- C on O's site with added H near the interface of amorphous Al2O3 on amorphous InGa3Zn2O8, 1.0 Å into the amorphous InGa3Zn2O8 from interface 1: DFT-HSE06 (remark: one site in one model; one charge is only metastable; the glass itself may hold the carrier; the passivant doesn't stay bonded at the defect; a nearby site is lower; a lower state of another sort isn't counted; includes a wider rearrangement of the stack; an unsure charge correction; its depth differs with its charge; this method missed its lab check) E_t − E_v (+5/+4), a-InGa3Zn2O8 3.79 eV
- interstitial oxygen near the interface between amorphous HfO2 and the underlying amorphous InGa3Zn2O8, 0.3 Å deep in a-InGa3Zn2O8 from interface 1, 1 O + 2 Zn bonded in charge state +1, 2 Hf + 2 Zn bonded in charge state -2: DFT-r2SCAN (remark: one site in one model; the glass itself may hold the carrier; not converged with the cell's size; the same calculation in HSE06 missed its lab check) E_t − E_v (+1/0), a-InGa3Zn2O8 0.84 eV